| compound | space group | case | experimental value | functional | remark | surface energy [J/m²] |
|---|---|---|---|---|---|---|
| BaMgAuZn | R3m | (11-20) surface, 9.4 Å film | - | PET-OMat-S (machine-learned potential) | - | 0.51 |
| tetragonal Nb4O5(001) | #137 | 4.8 Å film | - | HSE06 hybrid DFT | doubtful: it includes the strain energy of another functional's geometry | 2.10 |
| tetragonal IrCoGe2(110) | #123 | 8.2 Å film | - | vdW-DF2 | doubtful: it includes the strain energy of another functional's geometry | -0.18 |
| hexagonal calcium nitride chloride(11-20) | #194 | 5.4 Å film | - | HSE06 hybrid DFT | - | 1.00 |
| VMo3Ga2C2 | P3m1 | (11-20) surface, 6.0 Å film | - | GGA-PBEsol | - | 2.69 |
| monoclinic Rh5Cu(110) | #12 | 10.2 Å film | - | r2SCAN meta-GGA | - | 2.59 |
| hexagonal VCu2(10-10) | #191 | 7.2 Å film | - | optB86b-vdW | doubtful: it includes the strain energy of another functional's geometry | 2.53 |
| hcp Ni | P63/mmc | (11-20) surface, 3.7 Å film | Ni (Fm-3m): mean surface energy 2.28 J/m² (crystal-vapor) | MACE-MPA-0 (machine-learned potential) | - | 2.34 |
| rhombohedral BaRh2In(10-10) | #166 | 8.0 Å film | - | GGA-PBEsol | - | 1.21 |
| tetragonal Cu4Si(110) | #87 | 7.9 Å film | - | DFT-LDA | - | 2.48 |
| tetragonal CaZnGa3(100) | #119 | 8.3 Å film | - | r2SCAN+D4 | - | 1.08 |
| orthorhombic HfSbTe(100) | #71 | 9.6 Å film | - | TM | doubtful: it includes the strain energy of another functional's geometry | 1.31 |
| hexagonal WRh3(10-10) | #194 | 9.4 Å film | - | r2SCAN meta-GGA | - | 2.62 |
| tetragonal Ag8Al(001) | #139 | 4.1 Å film | - | EAM (force field) | - | 1.01 |
| tetragonal Ca2Au2Zn(100) | #127 | 11.0 Å film | - | PET-MAD-S 1.6 (machine-learned potential) | - | 0.84 |
| monoclinic SrV3O8(110) | #12 | 4.7 Å film | - | GGA-PBEsol | - | 0.43 |
| trigonal WTi2SiC4(11-20) | #156 | 4.8 Å film | - | SOGGA | doubtful: it includes the strain energy of another functional's geometry | 2.09 |
| Fe6Ga | R-3m | (0001) surface, 5.7 Å film | - | r2SCAN meta-GGA | - | 2.91 |
| cubic TiIrPdCu(110) | #216 | 10.7 Å film | - | r2SCAN+SOC | doubtful: it includes the strain energy of another functional's geometry | 2.07 |
| tetragonal Y4NbN5(110) | #79 | 10.6 Å film | - | r2SCAN+SOC | doubtful: it includes the strain energy of another functional's geometry | 1.83 |
| tetragonal NaCuC2(110) | #123 | 13.1 Å film | - | r2SCAN meta-GGA | - | 0.22 |
| trigonal PdNi5(10-10) | #164 | 8.8 Å film | - | SevenNet-0 (machine-learned potential) | - | 1.63 |
| tetragonal Ti5WCo4(110) | #123 | 6.4 Å film | - | EAM (force field) | - | 1.76 |
| trigonal BaMgAu2Al2(11-20) | #164 | 9.0 Å film | - | GGA-PBEsol | - | 0.91 |
| orthorhombic ScAg2Zn(001) | #63 | 9.2 Å film | - | r2SCAN meta-GGA | - | 1.21 |
| rhombohedral FrKI2(11-20) | #166 | 13.0 Å film | - | HISS | doubtful: it includes the strain energy of another functional's geometry | 0.15 |
| orthorhombic La2SnO5(100) | #55 | 9.8 Å film | - | HSE06 hybrid DFT | - | 0.73 |
| monoclinic Au3Ag2In(001) | #10 | 6.4 Å film | - | optB88-vdW | doubtful: it includes the strain energy of another functional's geometry | 0.80 |
| triclinic RaI4(100) | #2 | 11.6 Å film | - | r2SCAN meta-GGA | doubtful: it includes the strain energy of another functional's geometry | 0.14 |
| hexagonal Zr2PtPdGa2(11-20) | #187 | 4.5 Å film | - | r2SCAN+SOC | doubtful: it includes the strain energy of another functional's geometry | 1.74 |
| La2NiGaSi2 | Imm2 | (100) surface, 4.1 Å film | - | HSE03 | doubtful: it includes the strain energy of another functional's geometry | 1.25 |
| orthorhombic YPdGa(001) | #62 | 3.8 Å film | - | r2SCAN meta-GGA | - | 1.36 |